Q: What does TASK give for an O vacancy near the HfO₂/Ga-terminated GaAs(001) interface (3.5 Å into the amorphous HfO2 from interface 2, the lower cation-terminated (001) face of GaAs against HfO2, at a site bonded to 2 Hf) (remark: one site in one model; includes a wider rearrangement of the stack; the defect moves or rebonds away from this site; a lower structure may be missing; the same calculation in HSE06 missed its lab check)?
A: The U_eff (q = +1) is -0.55 eV.